formula; space group; system; method; exfoliation energy E_exf from HSE06 with the MBD-FI dispersion correction [meV/Å^2]
GaSiTe; R-3m, No. 166; scheme: MBD-FI, parts: layers; HSE06+MBD-FI; 14.0